DFT results

SrIrZn2 in R3m (-4.5% biaxial strain in the (0001) plane) was studied in SG4, where its lowest optical phonon frequency at Γ (imaginary shown as negative) equals 33.94 1/cm.